Computed values

Co1 In1 Ni1 Sb1 in Pmma, +3% isotropic strain within the (100) plane by DFT-PBEsol → magnetic moment 0.19 μB per atom
ordered MnPt₅As₀.₅P₀.₅ in I4/mmm, FM spin arrangement by DFT (LDA) → magnetic moment 0.64 μB per atom